Calculated properties

We ran HSE06+D3(BJ) on an arsenic-for-sulfur substitution (site 1 of 4) in hexagonal ZrWMo2S8 [P-6m2] (on 1 of 24 sublattice sites) (remark: doubtful: the cells may differ in a second way, such as a distortion that only some of them made, so their differences needn't come from the stated change) and found that its density of states within about 0.4 eV of the Fermi level is 0.114 states/eV per atom.

We ran CAM-B3LYP on tetragonal MgMnTe2 [P-4m2] (remark: not the ground state) and found that its magnetic moment is 1.25 μB/atom.

We ran MACE-MPA-0 (machine-learned potential) on a potassium-for-barium substitution (12-fold site) in orthorhombic Ba2Ta2O7 [Cmcm] (on 1 of 8 sublattice sites) and found that its substitution energy is 2.78 eV.

When the (100) surface of Pd6CuAl2 [Fmmm] (8.0 Å film) is calculated with r²SCAN, the density of states within about 0.2 eV of the Fermi level is 0.310 states/eV per atom.

When a germanium-for-tin substitution in rhombohedral AgSn2Sb [R-3m] (on 1 of 14 sublattice sites) is calculated with GGA-PBEsol (remark: doubtful), the substitution energy is 0.17 eV.

We ran HSE on the tetragonal K4AgCl5(110) surface [I4] (film 13.5 angstroms in thickness) and found that its electron affinity is 1.09 eV.

We ran GGA-PBEsol on a bismuth-for-arsenic substitution (site 2 of 2) in monoclinic In7P2As2Sb3 [Cm] (on 1 of 6 sublattice sites) and found that its substitution energy is 0.63 eV.

We ran r²SCAN on the neutral platinum vacancy (site 5 of 5) in monoclinic La2Pt8P [Cm] (pure-element reservoirs, 33-atom supercell) and found that its formation energy is 1.99 eV.

We ran r²SCAN on an aluminum-for-gallium substitution in tetragonal Ti3MoGa2 [P4/mmm] (on 1 of 8 sublattice sites) and found that its density of states within about 0.4 eV of the Fermi level is 0.638 states/eV per atom.

We ran HSE on the neutral hydrogen interstitial in monoclinic Na2NiPbO4 [P2/m] (pure-element reservoirs, 32-atom supercell) (remark: doubtful: it includes the strain energy of another functional's geometry) and found that its formation energy is 0.57 eV.

We ran HSE on the neutral palladium vacancy (8-fold site) in tetragonal LaPd2Al4Si [P4/nmm] (32-atom supercell) and found that its density of states within about 0.4 eV of the Fermi level is 0.303 states/eV per atom.

We ran GGA-PBEsol on the tetragonal Nb8In(100) surface [I4/mmm] (film 9.8 angstroms in thickness) and found that its surface energy is 2.72 J/m2.

When the monoclinic LaCu2F6(110) surface [C2/m] (film 3.7 angstroms in thickness) is calculated with HISS (remark: doubtful: this k-mesh is coarse for a metal), the electron affinity is 4.42 eV.

When a neutral tin antisite on the hafnium site in trigonal HfSnS2Te2 [P3m1] (24-atom supercell) is calculated with rVV10, the density of states within about 0.4 eV of the Fermi level is 0.401 states/eV per atom.

When the hexagonal Ag3Sn(0001) surface [P6_3/mmc] (film 9.5 angstroms in thickness) is calculated with r2SCAN+rVV10 (remark: doubtful), the work function is 4.44 eV.

We ran GGA-PBEsol on a (110) surface slab of Sr4Mg3Zn2 (approximately 8 Å thick, indexed in the ordered unit cell, with In on the outermost Zn sites) and found that its density of states within about 0.2 eV of the Fermi level is 0.948 states/eV per atom.